4H-carborundum (P6_3mc), Nb substituting for Si, 4H structure, k site of the Si sublattice, defect charge +1, 1e20 defects per cm³, phonon-carrier scattering excluded, isotropic average; HSE06 (partly with r²SCAN force constants) + T-matrix and Boltzmann transport (remark: the same calculation in r2SCAN missed its lab check on dopants that give free carriers; the defect's scattering is probably a little low; from a small supercell, whose images affect the defect strongly); κL (300 K, defect IFC perturbation only) 281 W/(m·K)